Relaxed structures from a DFT study of As on Se's site at the Zn core of the 30° Shockley partial in ZnSe (F-43m)

They can include metastable forms and reference structures, such as a clean host or a free molecule. Learned potentials proposed many of the starting structures, and made any amorphous part.

The host after the guest has left (288 Se and 288 Zn atoms), relaxed in r2SCAN:
576
Lattice="21.4935 -19.6491 0.9503 20.2659 19.6491 -1.1305 0 0 16.0278" pbc="T T T"
Se 11.007 9.374 -0.537
Zn 27.24 10.264 -0.522
Se 27.238 12.69 -0.485
Se 15.69 6.112 -0.379
Zn 24.956 6.978 -0.412
Se 17.988 9.385 -0.378
Se 24.939 9.415 -0.43
Zn 13.33 10.177 -0.439
Zn 20.301 10.21 -0.376
Se 13.355 12.655 -0.435
Se 20.314 12.663 -0.355
Zn 15.686 13.459 -0.364
Zn 22.631 13.501 -0.387
Zn 22.723 3.688 -0.267
Se 22.665 6.133 -0.349
Zn 18 6.926 -0.345
Se 22.665 15.948 -0.318
Zn 18.074 16.757 -0.271
Se 25.248 -0.425 -0.068
Zn 20.611 0.408 -0.083
Zn 27.49 0.465 -0.093
Zn 13.694 0.389 -0.032
Se 16.165 -3.692 0.147
Se 23.12 -3.683 0.095
Zn 18.45 -2.866 0.085
Zn 25.427 -2.883 0.123
Se 27.865 -6.951 0.249
Se 30.204 -3.631 0.232
Se 13.92 -6.968 0.329
Zn 30.186 -6.136 0.324
Zn 11.546 -2.864 0.288
Zn 9.292 -6.145 0.541
Se 9.273 -3.731 0.613
Zn 32.555 -2.918 0.573
Se 37.23 -3.724 0.659
Zn 4.725 -2.851 0.747
Se 39.686 -0.429 0.805
Se 4.804 -0.402 0.853
Se 32.767 -0.42 0.853
Zn 37.411 0.413 0.855
Zn 9.391 0.278 1.048
Zn 2.539 0.428 0.951
Se 37.58 2.862 1.058
Zn 5.123 3.674 1.192
Zn 33.082 3.795 1.202
Se 33.066 6.209 1.27
Zn 30.74 0.669 1.403
Se 9.817 2.761 1.365
Zn 7.519 6.893 1.399
Se 30.753 3.034 1.451
Se 12.165 6.043 1.536
Zn 28.412 7.034 1.458
Se 28.408 9.456 1.469
Zn 26.086 13.513 1.533
Zn 12.172 3.533 1.59
Se 26.132 6.161 1.588
Zn 14.478 6.881 1.612
Se 14.492 9.36 1.572
Se 21.466 9.396 1.625
Zn 16.812 10.18 1.623
Zn 23.773 10.231 1.581
Se 16.838 12.646 1.639
Se 23.774 12.672 1.608
Se 16.956 2.85 1.725
Se 23.9 2.858 1.745
Zn 19.25 3.669 1.746
Zn 26.16 3.727 1.662
Se 19.186 6.122 1.664
Zn 21.488 6.947 1.653
Zn 19.161 13.475 1.654
Se 19.209 15.932 1.724
Zn 21.538 16.776 1.699
Se 21.788 -0.42 1.936
Se 28.708 -0.41 1.936
Zn 17.147 0.399 1.917
Zn 24.065 0.414 1.918
Se 14.881 -0.426 1.973
Se 24.251 -16.767 2.105
Zn 19.64 -15.946 2.133
Se 19.631 -3.683 2.098
Se 26.64 -3.677 2.147
Zn 14.974 -2.869 2.139
Zn 21.929 -2.871 2.085
Se 19.701 -13.495 2.207
Se 26.66 -13.505 2.224
Zn 22.027 -12.674 2.189
Se 22.042 -10.216 2.21
Zn 17.416 -9.389 2.248
Zn 24.365 -9.411 2.227
Se 17.385 -6.948 2.229
Se 24.355 -6.946 2.192
Zn 26.675 -6.154 2.237
Zn 19.69 -6.132 2.18
Zn 28.961 -2.899 2.192
Zn 15.124 -12.642 2.291
Se 29.019 -10.264 2.317
Se 15.105 -10.211 2.327
Se 31.353 -6.957 2.348
Zn 12.75 -6.135 2.334
Se 12.705 -3.717 2.285
Zn 31.338 -9.45 2.401
Zn 10.46 -9.385 2.48
Se 10.447 -6.965 2.528
Zn 33.688 -6.186 2.513
Se 33.733 -3.702 2.579
Zn 8.134 -2.824 2.627
Se 5.828 -3.709 2.734
Zn 36.087 -2.907 2.666
Se 36.231 -0.438 2.844
Zn 40.857 0.417 2.818
Se 1.376 -0.414 2.946
Zn 6.015 0.367 2.863
Zn 33.989 0.461 2.88
Se 8.224 -0.465 2.977
Zn 36.476 3.716 3.074
Se 6.263 2.84 3.195
Se 34.149 2.887 3.184
Zn 31.911 7.028 3.291
Zn 8.664 3.501 3.382
Se 8.671 6.031 3.406
Se 29.591 6.235 3.448
Zn 29.554 3.829 3.471
Zn 10.987 6.871 3.516
Se 11.003 9.364 3.467
Zn 27.24 10.263 3.485
Se 27.237 12.689 3.522
Se 13.434 2.799 3.633
Se 15.687 6.104 3.625
Zn 24.956 6.978 3.596
Se 17.987 9.382 3.628
Se 24.938 9.415 3.577
Zn 13.326 10.173 3.566
Zn 20.3 10.209 3.631
Se 13.353 12.651 3.57
Zn 15.684 13.457 3.642
Zn 22.631 13.5 3.621
Se 27.335 2.889 3.67
Zn 15.726 3.638 3.702
Zn 22.723 3.688 3.74
Se 22.665 6.133 3.658
Zn 17.997 6.922 3.66
Se 20.313 12.662 3.653
Se 22.665 15.947 3.691
Zn 18.074 16.757 3.735
Se 20.44 2.854 3.763
Se 11.443 -0.51 3.859
Se 18.327 -0.417 3.938
Se 25.25 -0.425 3.939
Zn 20.607 0.407 3.924
Zn 27.492 0.465 3.914
Zn 13.651 0.324 3.98
Se 20.768 -16.778 4.127
Zn 23.106 -15.95 4.112
Se 23.121 -3.684 4.102
Zn 18.445 -2.865 4.091
Zn 25.428 -2.884 4.13
Se 23.172 -13.49 4.189
Zn 18.566 -12.665 4.219
Zn 25.506 -12.686 4.221
Se 18.568 -10.218 4.246
Se 25.528 -10.217 4.236
Zn 20.884 -9.401 4.215
Se 20.863 -6.948 4.186
Zn 16.212 -6.125 4.233
Zn 23.175 -6.143 4.188
Se 16.156 -3.686 4.151
Se 30.204 -3.629 4.239
Se 16.246 -13.493 4.283
Zn 13.943 -9.389 4.339
Zn 27.859 -9.427 4.302
Se 13.916 -6.961 4.332
Se 27.864 -6.944 4.255
Zn 30.187 -6.134 4.332
Zn 11.563 -2.844 4.327
Se 11.627 -10.2 4.466
Zn 9.287 -6.131 4.551
Se 9.272 -3.723 4.611
Zn 32.555 -2.918 4.58
Se 37.229 -3.725 4.666
Zn 4.724 -2.852 4.758
Se 39.686 -0.429 4.81
Se 4.804 -0.403 4.876
Se 32.768 -0.42 4.862
Zn 37.411 0.413 4.861
Zn 2.54 0.426 4.963
Se 37.581 2.861 5.065
Zn 5.111 3.678 5.184
Zn 33.082 3.796 5.209
Se 33.066 6.21 5.277
Zn 30.743 0.67 5.409
Se 9.898 2.767 5.438
Zn 7.513 6.906 5.374
Se 30.753 3.034 5.458
Se 12.184 6.087 5.541
Zn 28.412 7.033 5.465
Se 28.408 9.454 5.476
Zn 26.093 13.519 5.538
Zn 12.206 3.604 5.588
Se 26.132 6.16 5.595
Zn 14.499 6.9 5.617
Se 14.499 9.373 5.579
Se 21.467 9.398 5.632
Zn 16.818 10.187 5.629
Zn 23.774 10.235 5.587
Se 16.839 12.651 5.646
Se 23.779 12.677 5.615
Se 16.951 2.85 5.729
Zn 26.161 3.726 5.669
Se 19.185 6.123 5.671
Zn 21.487 6.949 5.659
Zn 19.162 13.477 5.661
Se 19.208 15.933 5.731
Zn 21.536 16.777 5.706
Zn 10.274 0.279 5.768
Se 23.9 2.857 5.752
Zn 19.246 3.669 5.752
Se 21.788 -0.42 5.941
Se 28.71 -0.409 5.944
Zn 17.148 0.402 5.929
Zn 24.065 0.414 5.924
Se 14.884 -0.43 5.99
Se 24.244 -16.767 6.113
Zn 19.642 -15.946 6.139
Se 19.63 -3.683 6.102
Zn 21.928 -2.872 6.091
Se 19.702 -13.495 6.215
Se 26.656 -13.501 6.225
Zn 22.028 -12.674 6.197
Se 22.043 -10.216 6.218
Zn 24.366 -9.412 6.235
Se 17.385 -6.948 6.233
Se 24.356 -6.946 6.2
Zn 26.676 -6.155 6.247
Zn 19.689 -6.132 6.186
Se 26.64 -3.678 6.155
Zn 14.983 -2.869 6.157
Zn 28.961 -2.897 6.199
Zn 15.123 -12.64 6.297
Se 29.017 -10.256 6.315
Se 15.104 -10.21 6.332
Zn 17.415 -9.389 6.254
Zn 12.753 -6.149 6.349
Se 12.716 -3.731 6.303
Zn 31.34 -9.452 6.406
Se 31.354 -6.959 6.354
Zn 10.46 -9.389 6.486
Se 10.447 -6.969 6.531
Zn 33.689 -6.187 6.519
Se 33.733 -3.704 6.586
Zn 8.165 -2.856 6.646
Se 5.843 -3.698 6.742
Zn 36.088 -2.907 6.673
Zn 40.852 0.418 6.825
Se 8.214 -0.437 6.904
Se 36.233 -0.438 6.852
Zn 5.981 0.443 6.872
Zn 33.992 0.461 6.887
Se 1.369 -0.413 6.953
Zn 36.476 3.716 7.08
Se 6.274 2.884 7.192
Se 34.15 2.887 7.19
Zn 31.911 7.028 7.299
Zn 8.672 3.62 7.369
Se 8.665 6.102 7.4
Zn 29.554 3.829 7.478
Se 29.59 6.235 7.455
Zn 11 6.882 7.531
Se 11.007 9.374 7.477
Zn 27.24 10.264 7.491
Se 27.238 12.69 7.529
Se 13.445 2.829 7.639
Se 15.69 6.112 7.635
Zn 24.956 6.978 7.602
Se 17.988 9.385 7.636
Se 24.939 9.415 7.584
Zn 13.33 10.177 7.575
Zn 20.301 10.21 7.638
Se 13.355 12.655 7.578
Zn 22.631 13.501 7.627
Se 27.335 2.889 7.678
Zn 15.747 3.649 7.715
Zn 22.723 3.688 7.746
Se 22.665 6.133 7.664
Zn 18 6.926 7.669
Se 20.314 12.663 7.659
Zn 15.686 13.459 7.65
Se 22.665 15.948 7.695
Zn 18.074 16.757 7.743
Se 20.439 2.855 7.769
Se 11.452 -0.464 7.938
Se 18.333 -0.419 7.945
Se 25.248 -0.425 7.946
Zn 20.611 0.408 7.931
Zn 27.491 0.465 7.921
Zn 13.694 0.389 7.982
Se 20.768 -16.777 8.135
Zn 23.106 -15.949 8.122
Se 23.12 -3.683 8.109
Zn 18.45 -2.866 8.099
Zn 25.427 -2.883 8.136
Se 23.174 -13.49 8.197
Zn 18.566 -12.665 8.226
Zn 25.512 -12.69 8.23
Se 25.53 -10.221 8.244
Zn 20.883 -9.401 8.221
Se 20.862 -6.947 8.193
Zn 16.216 -6.13 8.24
Zn 23.174 -6.142 8.194
Se 16.165 -3.692 8.161
Se 30.203 -3.63 8.246
Se 16.246 -13.492 8.289
Se 18.567 -10.217 8.253
Zn 13.944 -9.394 8.348
Zn 27.863 -9.438 8.313
Se 13.92 -6.968 8.343
Se 27.865 -6.951 8.263
Zn 30.186 -6.136 8.338
Zn 11.546 -2.864 8.302
Se 11.627 -10.2 8.474
Zn 9.292 -6.145 8.555
Se 9.273 -3.731 8.627
Zn 32.555 -2.918 8.587
Se 37.23 -3.724 8.673
Zn 4.725 -2.851 8.761
Se 39.687 -0.429 8.819
Se 4.804 -0.402 8.867
Se 32.767 -0.42 8.867
Zn 37.411 0.413 8.869
Zn 2.539 0.428 8.965
Zn 9.391 0.278 9.062
Se 37.58 2.861 9.072
Zn 5.123 3.674 9.206
Zn 33.082 3.795 9.215
Se 33.066 6.21 9.284
Zn 30.742 0.669 9.415
Se 9.817 2.761 9.379
Zn 7.519 6.893 9.413
Se 30.753 3.034 9.465
Se 12.165 6.043 9.549
Zn 28.412 7.035 9.472
Se 28.408 9.456 9.482
Zn 26.086 13.513 9.547
Zn 12.172 3.533 9.604
Se 26.132 6.161 9.602
Zn 14.478 6.881 9.626
Se 14.493 9.359 9.586
Se 21.466 9.396 9.639
Zn 16.812 10.18 9.636
Zn 23.773 10.231 9.594
Se 23.774 12.672 9.621
Se 16.956 2.85 9.739
Zn 26.16 3.727 9.676
Se 19.186 6.122 9.678
Zn 21.488 6.947 9.666
Se 16.838 12.646 9.653
Zn 19.161 13.475 9.668
Se 19.209 15.932 9.738
Zn 21.539 16.776 9.713
Se 23.9 2.858 9.759
Zn 19.25 3.669 9.76
Se 21.788 -0.42 9.95
Zn 17.147 0.399 9.931
Zn 24.065 0.414 9.932
Se 14.881 -0.426 9.987
Se 28.709 -0.41 9.951
Se 24.251 -16.767 10.119
Zn 19.64 -15.946 10.146
Se 19.631 -3.683 10.112
Zn 21.929 -2.871 10.099
Se 19.702 -13.495 10.221
Se 26.66 -13.505 10.238
Zn 22.027 -12.674 10.202
Se 22.042 -10.216 10.224
Zn 24.365 -9.411 10.241
Se 17.385 -6.948 10.242
Se 24.356 -6.946 10.206
Zn 19.69 -6.132 10.194
Se 26.64 -3.677 10.161
Zn 14.974 -2.869 10.153
Zn 28.962 -2.898 10.206
Zn 15.124 -12.642 10.305
Se 29.019 -10.264 10.331
Se 15.105 -10.211 10.341
Zn 17.416 -9.389 10.262
Zn 26.675 -6.154 10.251
Zn 12.75 -6.135 10.348
Se 12.705 -3.717 10.299
Zn 31.338 -9.45 10.415
Se 31.353 -6.957 10.362
Zn 10.46 -9.385 10.494
Se 10.447 -6.965 10.542
Zn 33.688 -6.186 10.527
Se 33.733 -3.703 10.593
Zn 8.134 -2.824 10.641
Se 5.828 -3.709 10.748
Zn 36.087 -2.907 10.68
Zn 40.857 0.417 10.832
Se 36.231 -0.438 10.858
Zn 6.015 0.367 10.877
Zn 33.989 0.461 10.893
Se 8.224 -0.465 10.991
Se 1.376 -0.414 10.96
Zn 36.476 3.716 11.088
Se 6.262 2.84 11.209
Se 34.15 2.887 11.198
Zn 31.911 7.028 11.305
Zn 8.664 3.501 11.396
Se 8.672 6.031 11.42
Zn 29.554 3.829 11.485
Se 29.591 6.235 11.462
Zn 10.987 6.871 11.53
Se 11.003 9.364 11.481
Zn 27.239 10.264 11.499
Se 27.237 12.689 11.536
Se 13.434 2.798 11.647
Se 15.688 6.104 11.639
Zn 24.956 6.978 11.609
Se 17.987 9.382 11.642
Se 24.938 9.415 11.591
Zn 13.326 10.172 11.58
Zn 20.3 10.208 11.645
Se 13.353 12.651 11.584
Zn 22.631 13.5 11.635
Se 27.335 2.889 11.684
Zn 15.726 3.638 11.716
Se 22.665 6.133 11.672
Zn 17.997 6.922 11.674
Se 20.313 12.662 11.667
Zn 15.684 13.457 11.656
Se 22.665 15.947 11.705
Zn 18.074 16.757 11.749
Se 20.44 2.854 11.777
Zn 22.723 3.688 11.754
Se 11.442 -0.51 11.873
Zn 20.606 0.407 11.937
Zn 27.492 0.465 11.928
Se 18.327 -0.418 11.952
Se 25.249 -0.426 11.953
Zn 13.651 0.324 11.994
Se 20.768 -16.778 12.141
Zn 23.106 -15.95 12.126
Se 23.121 -3.684 12.116
Zn 18.444 -2.865 12.105
Zn 25.428 -2.885 12.144
Se 23.172 -13.49 12.203
Zn 18.566 -12.665 12.233
Zn 25.507 -12.687 12.235
Se 25.528 -10.217 12.25
Zn 20.884 -9.401 12.229
Se 20.863 -6.948 12.2
Zn 16.212 -6.125 12.247
Zn 23.175 -6.143 12.202
Se 16.156 -3.686 12.165
Se 16.246 -13.493 12.297
Se 18.568 -10.218 12.26
Zn 27.859 -9.427 12.316
Se 13.916 -6.961 12.346
Se 27.864 -6.945 12.269
Zn 30.187 -6.135 12.346
Se 30.204 -3.629 12.253
Zn 11.563 -2.844 12.341
Zn 13.943 -9.389 12.353
Se 11.627 -10.2 12.48
Zn 9.287 -6.131 12.565
Se 9.272 -3.723 12.625
Zn 32.555 -2.918 12.594
Se 37.229 -3.725 12.68
Zn 4.724 -2.852 12.772
Se 39.686 -0.429 12.824
Se 4.804 -0.403 12.89
Se 32.767 -0.42 12.875
Zn 37.411 0.413 12.875
Zn 2.54 0.426 12.977
Se 37.581 2.861 13.079
Zn 5.111 3.678 13.198
Zn 33.082 3.796 13.223
Se 33.066 6.21 13.291
Zn 30.742 0.67 13.424
Zn 7.513 6.906 13.388
Se 9.898 2.767 13.452
Se 30.753 3.034 13.472
Zn 28.412 7.033 13.479
Se 28.408 9.454 13.489
Zn 12.206 3.604 13.602
Se 12.184 6.087 13.555
Se 26.132 6.16 13.608
Zn 14.499 6.9 13.631
Se 14.499 9.373 13.593
Se 21.467 9.398 13.646
Zn 16.818 10.187 13.643
Zn 23.774 10.235 13.601
Se 23.779 12.677 13.629
Zn 26.093 13.519 13.552
Se 16.951 2.85 13.743
Zn 26.16 3.726 13.683
Se 19.185 6.123 13.685
Zn 21.487 6.949 13.673
Se 16.839 12.651 13.66
Zn 19.162 13.477 13.675
Se 19.208 15.933 13.744
Zn 21.536 16.777 13.72
Zn 10.274 0.279 13.782
Se 23.9 2.857 13.766
Zn 19.246 3.669 13.766
Zn 17.148 0.402 13.943
Zn 24.065 0.414 13.937
Se 14.884 -0.43 14.004
Se 21.788 -0.42 13.955
Se 28.709 -0.41 13.958
Se 24.244 -16.767 14.127
Se 19.63 -3.683 14.116
Zn 21.928 -2.872 14.105
Zn 19.642 -15.946 14.154
Se 19.702 -13.495 14.229
Se 26.656 -13.501 14.239
Zn 22.028 -12.674 14.211
Se 22.043 -10.216 14.232
Zn 24.366 -9.412 14.249
Se 17.385 -6.948 14.247
Se 24.356 -6.946 14.214
Zn 19.689 -6.132 14.2
Se 26.64 -3.678 14.169
Zn 14.983 -2.869 14.171
Zn 28.961 -2.898 14.214
Zn 15.123 -12.64 14.311
Se 29.017 -10.256 14.329
Se 15.104 -10.21 14.346
Zn 17.415 -9.389 14.268
Zn 26.676 -6.155 14.261
Se 12.716 -3.731 14.317
Zn 31.34 -9.452 14.42
Se 31.354 -6.959 14.368
Zn 12.753 -6.149 14.363
Zn 10.46 -9.389 14.5
Se 10.447 -6.969 14.545
Zn 33.689 -6.187 14.533
Se 33.733 -3.703 14.599
Zn 8.165 -2.856 14.66
Zn 36.088 -2.907 14.687
Se 5.843 -3.698 14.755
Zn 40.852 0.418 14.839
Se 8.214 -0.437 14.918
Se 36.233 -0.438 14.865
Zn 5.981 0.443 14.886
Zn 33.991 0.461 14.901
Se 1.369 -0.413 14.967
Zn 36.476 3.716 15.094
Se 6.274 2.884 15.206
Se 34.15 2.887 15.204
Zn 31.911 7.027 15.313
Zn 8.672 3.62 15.383
Se 8.665 6.102 15.414
Zn 29.554 3.829 15.492
Se 29.59 6.235 15.469
Zn 11 6.882 15.545
Se 13.445 2.829 15.653
Se 27.335 2.889 15.692
Zn 15.747 3.649 15.729
Se 20.439 2.855 15.783
Se 11.452 -0.464 15.952
Se 18.333 -0.419 15.959
Se 20.768 -16.777 16.149
Zn 23.106 -15.949 16.136
Se 23.174 -13.49 16.211
Zn 18.566 -12.665 16.24
Zn 25.512 -12.69 16.244
Zn 20.883 -9.401 16.235
Se 20.862 -6.947 16.207
Zn 23.174 -6.142 16.208
Se 16.246 -13.492 16.303
Se 18.567 -10.217 16.267
Se 25.53 -10.221 16.258
Zn 27.863 -9.438 16.327
Zn 16.216 -6.131 16.254
Zn 13.944 -9.395 16.362
Se 11.627 -10.2 16.488
